{"formula": "InGaZnO4 (amorphous)", "case": "Ga atom (bonded to 4 O at 1.84 to 1.87 Å) (the 2nd highest in coupling of 3 such), defect-free, quenched sample 8", "xc": "LAK on r²SCAN geometries", "remark": "such values missed their lab check; a learned potential made the glass", "⁷¹Ga quadrupole coupling C_Q (eQV_zz/h) [MHz]": 9.9}